First-principles data

B3LYP gives Ba3MgSb2O9 (space group P63/mmc) a static dielectric constant of 21. Experimentally, it has a static permittivity of 21.5 (ceramic, at 5.1 GHz).